Computed values

According to PET-MAD-S 1.6 (machine-learned potential), tetragonal VMoC (#119) has a bulk modulus of 209 GPa. According to PBEsol, IrCuAl2 (P4/mmm) has a bulk modulus of 181 GPa. According to PBEsol, rhombohedral MgGeN₂ (#160) (+2.4% biaxial strain in the (0001) plane) has a bulk modulus of 117 GPa. According to PBEsol, Cd2TeS (Cm) has a bulk modulus of 49 GPa. At the PBEsol level, T2-MgAl₂C₂ (+0.8% biaxial strain in the (11-20) plane) shows a bulk modulus of 132 GPa. According to PET-OMAD-S (machine-learned potential), orthorhombic TaPd₂ (#71) has a bulk modulus of 216 GPa. At the PBEsol level, tetragonal CaPbSe₂ (#123) shows a bulk modulus of 53 GPa. At the PBEsol level, B2 RuGa (Pm-3m) shows a bulk modulus of 227 GPa.